First-principles data

Task: estimate the r2SCAN ΔSCF on HSE06 geometries result for an added N atom (bonded to 3 Si at 1.77 to 2.02 Å; 0.3 Å into the amorphous SiO2 from the interface at the Si face (0001) of 4H-SiC) at a C dangling bond (backed by three Si, a C adatom over a second-layer C) with N in place of the C (charge 0; 0.3 Å into the amorphous SiO2 from the interface at the Si face (0001) of 4H-SiC) in a stack of SiO$_{2}$ on the {0001} faces of 4H-SiC (remark: atoms' shifts narrowly missed their lab check; one small model of the interface; atoms move off their sites).
Answer: N 1s CEBE (zero at E$_{V}$ of 4H-SiC, scale calibrated to one measured line) 394.70 eV

Task: estimate the r2SCAN ΔSCF on r2SCAN+rVV10 geometries result for a surface N atom (bonded to 2 Al, and to C of the adsorbate; 0.1 Å above the adsorbate-free surface's top heavy atom) beside intact adsorbed W(CO)6 on bare AlN(10$\bar{1}$0) surface (surface coverage 1.08 nm⁻²) (remark: its lab check passed, but had no case like this; at best metastable, as a reacted form is lower; a bond of the surface opens).
Answer: N 1s binding energy (referenced to the vacuum level of the adsorbate-free surface, calibrated to one measured line) 401.52 eV, XPS chemical shift of N 1s from the substrate component 0.41 eV, initial-state component of the N 1s binding energy shift with respect to the substrate line 0.33 eV and N 1s core-level shift from the substrate line (final-state part only) 0.08 eV

Q: What does HSE06 ΔSCF on r2SCAN+rVV10 geometries give for an N atom (bonded to 2 C and Hf; one of 2 alike) of intact adsorbed Hf(NMe2)4 on pristine bixbyite-type In$_{2}$O$_{3}$(111) (surface coverage 0.56 nm⁻²) (remark: its lab check passed, but had no case like this)?
A: The N 1s binding energy (referenced to the vacuum level of the adsorbate-free surface, calibrated to one measured line) is 402.90 eV.

Task: estimate the LAK ΔSCF on r2SCAN geometries result for an N atom (bonded to 6 Ti at 2.10 to 2.15 Å; 3.0 Å from the defect's centre; 2.2 Å into the electrode from the electrode's other outer plane) at an N vacancy (4.3 Å into the electrode from the electrode's outer plane) in a stack of amorphous Al$_{2}$O$_{3}$ capacitor with TiN(001) electrodes and 5.2 excess O atoms per nm² (remark: atoms' shifts narrowly missed their lab check; one small model of the interface; the stack has a lower, rebuilt form).
Answer: Fermi-level-referenced N 1s binding energy (calibrated with one measured line) 397.07 eV and ΔBE of N 1s (reference: mean line inside the electrode, defect absent) -0.17 eV

Q: What does HSE06 ΔSCF on r2SCAN+rVV10 geometries give for an N atom (bonded to 2 C and Hf; one of 2 alike) of intact adsorbed HfCp(NMe2)3 on anatase TiO$_{2}$(001) hydroxylated to 4.7 terminal OH groups/nm² (surface coverage 0.78 nm⁻²) (remark: its lab check passed, but had no case like this; the real surface's full reconstruction is left out; at best metastable, as a reacted form is lower)?
A: The N 1s binding energy (referenced to the vacuum level of the adsorbate-free surface, calibrated to one measured line) is 402.98 eV.

Task: estimate the r2SCAN ΔSCF on r2SCAN+rVV10 geometries result for an N atom (bonded to 2 C and Ta; one of 3 alike) of intact adsorbed Ta(NtBu)(NEt2)3 on amorphous Al2O3 with 7.2 OH per nm² (coverage 0.45 per nm²) (remark: its lab check passed, but had no case like this; one small patch, and a learned potential made the glass; the surface is metastable, as it has a lower form; at best metastable, as a reacted form is lower).
Answer: N 1s binding energy (referenced to the vacuum level of the adsorbate-free surface, calibrated to one measured line) 402.17 eV

Q: What does PBEsol ΔSCF on r2SCAN+rVV10 geometries give for an N atom (in C2H6N; bonded to 2 C, and to 2 Re of the surface) of the adsorbed product of the step SiMe3(NMe2) → SiMe3* + NMe2* on adsorbate-free Re(0001) (surface coverage 0.95 nm⁻²) (remark: its lab check passed, but had no case like this; the product may have lower forms)?
A: The N 1s BE (vs. E$_{F}$, one-point calibration to experiment) is 398.72 eV.

Task: estimate the HSE06 ΔSCF on r2SCAN+rVV10 geometries result for an N atom (in C6H18N3Zr; bonded to 2 C and Zr) of the adsorbed product of the step Zr(NMe2)4 → Zr(NMe2)3* + NMe2* on pristine monoclinic HfO$_{2}$($\bar{1}$11) (surface coverage 0.76 nm⁻²) (remark: its lab check passed, but had no case like this; the product may have lower forms).
Answer: N 1s binding energy (referenced to the vacuum level of the adsorbate-free surface, calibrated to one measured line) 403.07 eV

Task: estimate the r2SCAN ΔSCF on r2SCAN+rVV10 geometries result for an N atom (in C12H31MoN4, which has no bond to the surface; bonded to 2 C and Mo) of reacted Mo(NtBu)2(NMe2)2 (turned into C12H31MoN4 (with H from the slab, with no bond to the surface)) on Ru(0001)-(1×1)-H with H in all fcc hollows (surface coverage 0.63 nm⁻²) (remark: its lab check passed, but had no case like this; other products may be lower; a charge-transfer final state, so the main line may lie higher).
Answer: N 1s BE (vs. E$_{F}$, one-point calibration to experiment) 398.79 eV

Q: What does PBEsol ΔSCF on r2SCAN+rVV10 geometries give for an N atom (in C6H18HfN3; bonded to 2 C and Hf) of reacted HfCp(NMe2)3 (split into C6H18HfN3 (on Si and Ti) and C5H5 (on Ti)) on bare C54-TiSi2(001) (coverage 0.64 per nm²) (remark: its lab check passed, but had no case like this; the thin slab distorts; the surface is metastable, as it has a lower form; other products may be lower; the hole is probably overscreened in this small cell; a charge-transfer final state, so the main line may lie higher)?
A: The N 1s BE (vs. E$_{F}$, one-point calibration to experiment) is 398.27 eV.

Task: estimate the r2SCAN ΔSCF on r2SCAN+rVV10 geometries result for an N atom (in C12H29N3Ta; bonded to 2 C and Ta; one of 2 alike) of the adsorbed product of the step O-H* + Ta(NtBu)(NEt2)3 → O-Ta(NtBu)(NEt2)2* + HNEt2 on amorphous Ta2O5 with 4.7 OH per nm² (coverage 0.79 per nm²) (remark: its lab check passed, but had no case like this; one small patch, and a learned potential made the glass; the surface is metastable, as it has a lower form; the product may have lower forms).
Answer: N 1s binding energy (referenced to the vacuum level of the adsorbate-free surface, calibrated to one measured line) 401.77 eV

Q: What does HSE06 ΔSCF on r2SCAN+rVV10 geometries give for a surface N atom (bonded to 3 Si; 2.0 Å below the adsorbate-free surface's top heavy atom; one of 2 alike) beside intact adsorbed BCl3 on clean (10$\bar{1}$0) surface of β-Si$_{3}$N$_{4}$ (surface coverage 0.76 nm⁻²) (remark: its lab check passed, but had no case like this; at best metastable, as a reacted form is lower; a bond of the surface opens)?
A: The N 1s binding energy (referenced to the vacuum level of the adsorbate-free surface, calibrated to one measured line) is 403.31 eV and the XPS chemical shift of N 1s from the substrate component is -0.28 eV.